DFT results

formula & symmetry & case & functional & result \\
\hline
K2PtCl6-type K$_{2}$SiH$_{6}$ & - & (551) facet & r²SCAN & E$_{surf}$ 0.24 J/m2 \\
EuCu$_{2}$O$_{4}$ & I4$_{1}$/a & - & r²SCAN & ε at σ$_{max}$ in tension 20 %; σ$_{ideal}$ (tension ∥ c) 31.0 GPa \\